Simulation summary

monolayer NbOBr2 in the NbOI2 structure, -1% in-plane biaxial strain, coherent polarization reversal, lattice parameters held fixed by HSE06 on r²SCAN+rVV10 geometries (remark: not checked against measurements; not at this method's own saddle) → ferroelectric switching barrier 11.56 meV per 8-atom cell
monolayer NbOI2 in the NbOI2-type structure, +1% in-plane biaxial strain, coherent polarization reversal, lattice parameters held fixed by DFT-LDA (remark: not checked against measurements) → ferroelectric switching barrier 1.07 meV per 8-atom cell